gallium arsenide (GaAs), fluorine incorporated on the arsenic sublattice
functional: DFT (r2SCAN)
Bader charge of the F atom in charge state +2: -0.79 e
Bader charge of the F atom in charge state 0: -0.83 e

cubic Y2O3 (Ia-3), interstitial F
functional: DFT (r2SCAN)
remark: the guest may have taken a host atom's site
Bader charge of the F atom in charge state +1: -0.86 e

F interstitial in a TiN(001)/amorphous HfO2/TiN(001) stack containing 5.2 additional O per nm², 2.3 Å deep in the electrode from interface 1, areal density 8.6×10¹³ cm⁻²
functional: hybrid DFT (HSE06)
remark: one site in one model; the defect moves or rebonds away from this site; only metastable here
Bader charge of the F atom: -0.89 e

B-Nb2O5, fluorine incorporated on the oxygen sublattice, Wyckoff position 8f, coordinated by 2 Nb at 1.94 Å on average
functional: DFT (r2SCAN)
Bader charge of the F atom in charge state +1: -0.73 e

monoclinic B4C (No. 8), fluorine incorporated on the carbon sublattice, at the 2a Wyckoff position with 4 B nearest neighbours, average distance 1.56 Å
functional: DFT (r2SCAN)
Bader charge of the F atom in charge state +3: -0.86 e
Bader charge of the F atom in charge state +1: -0.90 e
Bader charge of the F atom in charge state -1: -0.88 e

rhombohedral zinc indium gallium oxide (ZnInGaO4) (No. 160), fluorine incorporated on the oxygen sublattice, site 3a, local environment Ga: 1, Zn: 3, mean bond length at the site 1.98 Å
functional: DFT (r2SCAN)
Bader charge of the F atom in charge state +1: -0.80 e

HfZrO4 (P-1), interstitial F, an ordered alloy
functional: DFT (r2SCAN)
Bader charge of the F atom in charge state -1: -0.80 e

ZrO2 (Pca21), interstitial F
functional: DFT (r2SCAN)
remark: the guest may have taken a host atom's site; this charge state isn't settled
Bader charge of the F atom in charge state +2: -0.81 e

rutile TiO2, fluorine incorporated on the oxygen sublattice
functional: DFT (r2SCAN)
Bader charge of the F atom in charge state +1: -0.78 e

paratellurite (TeO2), fluorine incorporated on the oxygen sublattice
functional: DFT (r2SCAN)
Bader charge of the F atom in charge state +1: -0.74 e
Bader charge of the F atom in charge state -1: -0.79 e

cristobalite-like GeSe2 (No. 122), fluorine interstitial defect
functional: r²SCAN+rVV10
Bader charge of the F atom in charge state +1: -0.75 e
Bader charge of the F atom in charge state -1: -0.79 e

bixbyite In2O3 (No. 206), fluorine incorporated on the oxygen sublattice
functional: DFT (r2SCAN)
Bader charge of the F atom in charge state +1: -0.81 e

interstitial F in an amorphous SiO2 stack with Mo(110) electrodes on both sides and 1.8 extra O per nm², 2.8 Å deep in the electrode from interface 1, areal density 8.9×10¹³ cm⁻²
functional: hybrid DFT (HSE06)
remark: one site in one model
Bader charge of the F atom: -0.85 e

rutile GeO2 (P42/mnm), F on O's site
functional: DFT (r2SCAN)
Bader charge of the F atom in charge state +1: -0.77 e

ceria (CeO2) (Fm-3m), interstitial F
functional: DFT (r2SCAN)
remark: the guest may have taken a host atom's site
Bader charge of the F atom in charge state +3: -0.78 e
Bader charge of the F atom in charge state +1: -0.77 e

baddeleyite-type HfO2, fluorine interstitial defect
functional: DFT (r2SCAN)
remark: the guest may have taken a host atom's site
Bader charge of the F atom in charge state +1: -0.80 e